Simulation summary

An F atom (bonded to 2 W of the surface; one of 2 alike) of reacted hexafluorobutadiene (split into 3 × F (on W) and C4F3 (on W)) on bare W(110) (coverage 0.88 per nm²) was studied in r2SCAN ΔSCF on r2SCAN+rVV10 geometries (remark: not checked against measurements; other products may be lower), where its F 1s BE shift (adsorbate-free surface's work function added, ref. C-bound F in C4F6 gas, 1.31 Å from its non-H neighbor) equals -5.71 eV, its initial-state part of the F 1s shift (relative to F bonded to C in gaseous C4F6, 1.31 Å from its heavy neighbour, after adding the adsorbate-free surface's work function) equals -1.75 eV and its final-state (screening) part of the F 1s shift (relative to F bonded to C in gaseous C4F6, 1.31 Å from its heavy neighbour, after adding the adsorbate-free surface's work function) equals -3.96 eV. Al on In's site in ZnInGaO4 in R3m (ordered model, neutral, 1e20 defects/cm³) was studied in PBEsol (partly with r2SCAN force constants) + T-matrix and Boltzmann transport (remark: the same calculation in r2SCAN missed its lab check; the real, disordered material conducts heat much less well), where its average phonon-defect scattering rate at 0.5 THz equals 0.014 ns⁻¹, its average phonon-defect scattering rate at 1 THz equals 0.21 ns⁻¹, its average phonon-defect scattering rate at 1.5 THz equals 1.1 ns⁻¹, its average phonon-defect scattering rate at 2 THz equals 2.3 ns⁻¹, its average phonon-defect scattering rate at 3 THz equals 15 ns⁻¹ and its average phonon-defect scattering rate at 4 THz equals 42 ns⁻¹.